Computed values

At the r2SCAN level, monoclinic Re₂SbO₆ in C2/c, #15 shows a hyperbolic bandwidth of 0.23 eV, a chroma C* of 8, a CIE 1976 lightness (L*) of 54, an a* (CIE 1976 L*a*b*) of 7, a CIELAB b* of -3 and a minimum plasma energy over polarizations of 0.63 eV.
At the r2SCAN level, the (151) surface of Cu3Zn2Al in Cmmm shows a work function φ of 4.55 eV.
At the phonons alone in r²SCAN, at 300 K level, hcp Ru in P63/mmc shows an electron mean free path λ at room temperature (r2SCAN, with any SOC correction) of 8.7 nm and a resistivity due to electron-phonon scattering at room temperature of 6.44 μΩ cm. Experimentally, it has a resistivity of 7.4 μΩ cm (295 K, residual resistivity subtracted).
At the r2SCAN level, the (101̄0) hexagonal dilithium diselenide surface in P6₃/mmc, #194 shows an E_vac − E_VBM of 4.37 eV.
According to r²SCAN+rVV10, the (101̄1) hexagonal Sr₃Ra₃Sb₂N₂ surface in P6₃/mmc, #194 (remark: may be polar) has a surface energy γ of 0.79 J m-2.
According to r²SCAN+rVV10, with independent particles, tetragonal In₅ZnHo in P4/mmm, #123 has a 193 nm k value of the film of 2.02, a Re(ñ) of the film at 193 nm of 0.37 and a thickness for OD 3 at 193 nm of 59 nm.
According to r²SCAN+rVV10, orthorhombic AuAsS in Pca2₁, #29 has a D_calc of 7.70 g cm⁻³, a decomposition energy ΔEd (compound minus competing phases) of 5 meV/atom and an atomisation energy per atom of 3.42 eV/atom.
According to HSE06, trigonal Gd₃As₂Te in P3̄m1, #164 has a calculated band-gap energy of 0.00 eV.